First-principles data

* substrate-free film of 7 cation layers cut parallel to (0001) from a wurtzite-type ZnO crystal (P63mc), 2×2 cell, with 2 × (OH⁻ added on the positive face and H⁺ added on the negative face), doped with 1 Mg for Zn per 36 Å² cell, dopants in the outermost cation layer at the polarization's positive face: PBEsol on r2SCAN+rVV10 geometries (remark: not checked against measurements) solution energy (taking up rock-salt MgO and giving off wurtzite ZnO) -0.088 eV per Mg
* a free-standing (100) film of 6 cation layers cut from polar orthorhombic (Pca21) HfO2, polar axis c, 1×2 cell, bare, doped with 1 Mg for Hf and 1 O vacancy per 51 Å² cell, dopants in the second cation layer: r2SCAN+rVV10 (remark: not checked against measurements) E_sol, Mg from rock-salt MgO, monoclinic HfO₂ given off 1.063 eV per Mg, change in vacuum-level offset upon doping (face nearer the dopants minus far face) 0.21 eV